Simulation summary

At the PBEsol, quasi-harmonic to first order level, Al$_2$Ga$_3$SiSb$_4$ (P1, triclinic) shows a mean linear thermal expansion from 300 to 1000 K by PBEsol of 5.8 10⁻⁶/K, a mean linear thermal expansion at 300 K by PBEsol of 5.1 10⁻⁶/K, a mean Grüneisen parameter at 300 K by PBEsol of 0.58 and a thermal pressure coefficient at 300 K by PBEsol of 0.83 MPa/K.